| crystal | space group | case | method | remark | density of states within about 0.4 eV of the Fermi energy [states/eV per atom] |
|---|---|---|---|---|---|
| monoclinic Sn₃Ge₃Si | Cm, monoclinic | neutral missing Si atom (VSi) (next to 1 Ge, 1 Si and 2 Sn), 42 atoms per supercell | SG4 | doubtful: a label or description may not fit the structure that was computed | 0.209 |